1. cesium calcium hydride CsCaH$_{3}$ [Pm$\bar{3}$m, #221]: DFT (PBEsol) average electron effective mass 0.44 m0
2. sodium copper fluoride Na$_{2}$CuF$_{4}$ [P2$_{1}$/c, #14]: DFT (PBE) (remark: doubtful) average electron effective mass 4.86 m0
3. O2 Si1 [P6$_{2}$22, #180], uniaxial strain ∥ [1$\bar{1}$00]: +1.5%: AM05 average electron effective mass 0.53 m0 [lab value: O2 Si1 (amorphous): electron mass = 0.5 m_e (film, tunnelling effective mass, thermally grown thin oxide, Fowler-Nordheim tunnelling)]
4. gallium scandium aluminum oxide GaScAl$_{2}$O$_{6}$ [I$\bar{4}$2m, #121]: DFT (PBE) average electron effective mass 0.72 m0
5. Cd2 Mg6 S5 Se3 [P3m1, #156]: PBE+D3(BJ) average electron effective mass 0.21 m0
6. perovskite SrBiO$_{3}$, +3% biaxial strain parallel to (001): DFT (PBEsol) average electron effective mass 0.39 m0
7. F3 N3 Y4 [C2, #5]: DFT (PBE) average electron effective mass 0.58 m0
8. indium gallium aluminum phosphide In$_{2}$GaAlP$_{4}$ [Cm, #8]: DFT (PBE) average electron effective mass 0.10 m0
9. ordered AlSe$_{0.5}$S$_{0.5}$ [P$\bar{6}$m2, #187]: DFT (PBE) average electron effective mass 0.50 m0
10. indium aluminum nitride In$_{2}$AlN$_{3}$ [Cmc2$_{1}$, #36], biaxially strained by -2.4% in the (100) plane, cell otherwise fixed: DFT (PBE) average electron effective mass 0.14 m0
11. magnesium zinc oxide Mg$_{2}$ZnO$_{3}$ [P$\bar{3}$m1, #164], +2% biaxial strain parallel to (0001): DFT (PBEsol) average electron effective mass 0.29 m0
12. Ge3 Hf3 N8 [C2, #5]: r2SCAN meta-GGA average electron effective mass 0.70 m0